Simulation summary

In3Se4 (#166), Be_In (3-fold site), 1 of 12 replaced by TM => density of states N(E) averaged over approximately E_F ± 0.4 eV 0.172 states/eV per atom
Co2Hf5Sb (#69), neutral Hf_Co, calculated in a cell of 32 atoms by PBEsol (remark: doubtful: it relaxed to a cell whose proportions differ from the given one's by over 8%) => density of states N(E) averaged over approximately E_F ± 0.4 eV 1.007 states/eV per atom
AgPdY2 (#225), Pb_Ag, dopant: Pb, 25% by r²SCAN => density of states N(E) averaged over approximately E_F ± 0.4 eV 0.650 states/eV per atom
PdS2V (#187), neutral S_Pd, calculated in a cell of 36 atoms by r²SCAN => density of states N(E) averaged over approximately E_F ± 0.4 eV 0.567 states/eV per atom
RbCuF3 (I4/mcm) by MS2 => density of states N(E) averaged over approximately E_F ± 0.4 eV 0.264 states/eV per atom
MgSc2Si2 (#127) by HSE06 => density of states N(E) averaged over approximately E_F ± 0.4 eV 0.273 states/eV per atom
Al9FeMg3Si5 (#189), Cd_Al (3-fold site), 1 of 18 replaced by HSE06 => density of states N(E) averaged over approximately E_F ± 0.4 eV 0.162 states/eV per atom
CHf2In (#160) by r²SCAN => density of states N(E) averaged over approximately E_F ± 0.4 eV 0.271 states/eV per atom
BaSr2Mg (C2/m), neutral C interstitial, 32-atom cell by r²SCAN => density of states N(E) averaged over approximately E_F ± 0.4 eV 1.084 states/eV per atom
Al8CuIr2Pt (#89), neutral V_Ir (next to 8 Al and 2 Pt), calculated in a cell of 24 atoms by r²SCAN => density of states N(E) averaged over approximately E_F ± 0.4 eV 0.371 states/eV per atom
ScPd2Ga (Fm-3m), Pb substituting for Ga, 12.5% Pb by OFR2 => density of states N(E) averaged over approximately E_F ± 0.4 eV 0.490 states/eV per atom
Sn3Ge8Si3 (Cm), In substituting for Ge (site 5 of 8), 1 in 16 by HSE06 => density of states N(E) averaged over approximately E_F ± 0.4 eV 0.124 states/eV per atom